Computed values

Q: What does r2SCAN+rVV10 give for an F atom (bonded to 2 In of the surface; one of 2 alike) of reacted ClF3 (split into Cl (on In and P), 2 × F (on In) and F (on P)) on bare InP(110) (coverage 0.68 per nm²) (remark: other products may be lower)?
A: The d_min(F_ads–In_surf) is 2.14 angstrom, the maximum F–In bond distance to the substrate is 2.15 angstrom and the height relative to the topmost heavy atom of the surface before adsorption is -0.9 angstrom.